At the GGA-PBEsol level, the band of the rock of GeH2 bonded to two Si (one mode per cell) at the reacting site before the step H* + H* → H2(g) (with one atom from each of two neighbouring top atoms that aren't dimerised (GeH-H and GeH-H); each site atom also has an outer H) on hydrogen-covered 2×1 silicon (001) surface (cell area 2.4 nm²) (remark: not checked against measurements; less sure, as it couples to atoms that were held; rough, from few k-points) shows an infrared band strength per cell, summed over the two in-plane axes of 0.0 km/mol.